Calculated properties

HfTaV (space group Imma) by PET-MAD-S 1.6 (machine-learned potential) → volume per atom 18.1 Å³/atom